DFT results

At the PET-MAD-S 1.6 (machine-learned potential) level, the (100) ZnBeCaGe2 surface (#129) (6.1 Å thin film) shows a surface energy of 0.94 J/m2.
According to PBE, the (100) MoWGe2Si2 surface (#12) (16.2 Å thin film) has a surface energy of 1.85 J/m2.
According to PBEsol+D3(BJ), the (11-20) Ga2NP surface (#156) (7.0 Å thin film) (remark: doubtful: it includes the strain energy of another functional's geometry) has a surface energy of 0.81 J/m2.
At the RPBE level, the (100) surface of PdNiGe2 (Pmn21) (5.3 Å film) (remark: doubtful: it includes the strain energy of another functional's geometry) shows a surface energy of 0.96 J/m2.
At the PET-OMat-S (machine-learned potential) level, the (001) surface of YSc2N3 (Immm) (14.7 Å film) shows a surface energy of 2.78 J/m2.
According to r2SCAN+D4, the (110) surface of zinc-blende GaSb (F-43m) (11.0 Å film) has a surface energy of 0.68 J/m2.
According to PET-MAD-S 1.6 (machine-learned potential), the (010) Sn2CuAu surface (#44) (10.5 Å thin film) has a surface energy of 1.05 J/m2.
At the r²SCAN level, the (11-20) GaCaGeH surface (#156) (4.2 Å thin film) shows a surface energy of 0.84 J/m2.